DFT results

Compound  Space group  System  Functional  Minimum surface energy among (121) terminations at the N-rich end of the chemical potential range [J/m2]  WF of the (121) termination with the lowest surface energy at the N-rich chemical potential limit [eV]
MgZr₄N₅  I4/m, tetragonal  face: (1 2 1), rich: N  r²SCAN  2.33  3.18